When an O atom (bonded to 2 Ga and 1 Zn; 3.79 Å from the defect) at an O vacancy (charge 0; the missing O was bonded to 2 In and 1 Ga; nearest metals Ga at 1.1 Å, In at 2.0 Å, In at 3.0 Å, Zn at 3.2 Å and In at 3.6 Å) in amorphous InGaZnO4 (cooled at 270 K/ps) is calculated with HSE06 on r2SCAN geometries (remark: such values missed their lab check; a learned potential made the glass; includes a lasting rearrangement of the glass), the ¹⁷O quadrupole coupling constant (C_Q) is 5.21 MHz.